r2SCAN+rVV10 shifted to the HSE06 gap predicts that BiAlBr$_{6}$ (P-1) has a long-wavelength index of refraction of 2.05, a high-frequency dielectric constant of 4.20, a n at 589 nm of 2.14, a birefringence in the long-wavelength limit of 0.039, a 589 nm birefringence of 0.050 and a V-number of 16.
r2SCAN shifted to the HSE06 gap predicts that BaGaH$_{5}$ (P2$_{1}$) has a long-wavelength index of refraction of 1.89, a high-frequency dielectric constant of 3.56, a n at 589 nm of 1.94, a birefringence in the long-wavelength limit of 0.014, a 589 nm birefringence of 0.013 and a V-number of 23.